Calculated properties

[DFT (r2SCAN)] LiPt [P2₁3]: electronic density of states near the Fermi level (within about 0.2 eV) = 0.557 states/eV per atom
[SCAN] AsGaInN [P3m1]: electronic density of states near the Fermi level (within about 0.2 eV) = 0.276 states/eV per atom